{"formula": "dissociation of adsorbed AlCl2 into adsorbed AlCl and Cl on Ru(0001)", "xc": "optB88-vdW//rev-vdW-DF2", "remark": "this method puts whole depositions too far uphill", "surface reaction energy ΔE, each adsorbate in its own cell [eV]": -0.39}
{"formula": "surface dissociation step H2(ad) → 2 H(ad) on iridium(111) with a pre-existing silicon coverage of 16.5 atoms per nm²", "case": "1.03 nm² of surface per periodic cell", "xc": "optB88-vdW//rev-vdW-DF2", "remark": "not checked against measurements; the surface itself rearranges; the layer has a lower arrangement that the search missed; the layer is metastable", "surface reaction energy ΔE, each adsorbate in its own cell [eV]": -1.06}
{"formula": "reaction Ti(N(CH3)2)2N* → Ti(N(CH3)2)2* + N* on N/Ti-terminated TiN(100)", "xc": "r²SCAN+rVV10//rev-vdW-DF2", "remark": "this method puts whole depositions too far uphill", "surface reaction energy ΔE, each adsorbate in its own cell [eV]": 3.07}
{"formula": "reaction CH* → C* + H* on Si-terminated HfSi(210) (axes b < c < a)", "xc": "optB88-vdW//rev-vdW-DF2", "remark": "not checked against measurements; the surface itself rearranges", "surface reaction energy ΔE, each adsorbate in its own cell [eV]": 0.98}
{"formula": "bare (110) face of tungsten", "case": "reaction [C6H13S]* + Mo(CO)6 → [C6H13S]Mo(CO)5* + CO at a full inhibitor layer of hexanethiol (bound by HexSH → C6H13S* + ½ H2; 6.1 per nm²), less one molecule per cell,, cell footprint 1.48 nm²", "xc": "rev-vdW-DF2//r²SCAN+rVV10", "remark": "not checked against measurements; other bonds change too; the reference layer relaxed to a lower form", "reaction energy to the adsorbed products, relative to the separated reactants [eV]": -1.41, "reaction energy from the separated reactants to the separated products [eV]": 0.06}
{"formula": "amorphous SiO2 with 4.1 OH per nm²", "case": "reaction O-H* + Hf(NMe2)4 → O-Hf(NMe2)3* + HNMe2 (Hf(NMe2)4 = tetrakis(dimethylamido)hafnium) at a full inhibitor layer of 1,3-dimethylimidazol-2-ylidene (bound by IMe + H* → C5H9N2*; 0.7 per nm²), 1.45 nm² cell", "xc": "ωB97M-V//r²SCAN+rVV10", "remark": "not checked against measurements; one patch of a glass that a learned potential made; the slab has a lower form", "reaction energy to the adsorbed products, relative to the separated reactants [eV]": -2.53, "reaction energy from the separated reactants to the separated products [eV]": -2.25}
{"formula": "SiCl3I* → SiCl3* + I* on the Si-terminated NiSi2(111) surface", "xc": "r²SCAN+rVV10//rev-vdW-DF2", "remark": "not checked against measurements", "surface reaction energy ΔE, each adsorbate in its own cell [eV]": -1.34}
{"formula": "the reaction NH2* + O* → NH* + OH* on Si-terminated tetragonal WSi2(112)", "xc": "r²SCAN+rVV10//rev-vdW-DF2", "remark": "not checked against measurements; the surface itself rearranges", "surface reaction energy ΔE, each adsorbate in its own cell [eV]": 0.14}
{"formula": "reaction of NH3* with F* to form NH2* and HF* on Si-terminated C49-TiSi2(021) (cell with a < c < b)", "xc": "optB88-vdW//rev-vdW-DF2", "remark": "not checked against measurements", "surface reaction energy ΔE, each adsorbate in its own cell [eV]": 0.49}
{"formula": "N(CH3)2* → CH3NCH2* + H* on the Si-terminated Mo3Si(110) surface", "xc": "rev-vdW-DF2", "remark": "not checked against measurements", "surface reaction energy ΔE, each adsorbate in its own cell [eV]": 0.37}
{"formula": "H-covered Si0.5Ge0.5(001)-2×1, strained to the lattice of Si (−2.0%)", "case": "reaction H* + H* → H2(g) (recombinative desorption) at the two atoms of one dimer (Si-H and Si-H), 2.36 nm² cell", "xc": "rev-vdW-DF2//r²SCAN+rVV10", "remark": "not checked against measurements; one random arrangement of the alloy", "energy change of reaction, final state = separated products [eV]": 1.86, "reaction energy ΔE before by-product desorption, products adsorbed [eV]": 1.80, "energy needed to release the adsorbed product into the gas phase [eV]": 0.06}
{"formula": "amorphous Al2O3 with 7.2 OH per nm²", "case": "reaction [C6H6N]* + MoCl5 → Cl* + [C6H6N]MoCl4 at a full inhibitor layer of aniline (bound by aniline + OH* → C6H6N* + H2O; 4.5 per nm²), less one molecule per cell,, 1.11 nm² cell", "xc": "HSE06-D3(BJ)//r²SCAN+rVV10", "remark": "not checked against measurements; one patch of a glass that a learned potential made; the slab has a lower form", "reaction energy from the separated reactants to the separated products [eV]": -0.56}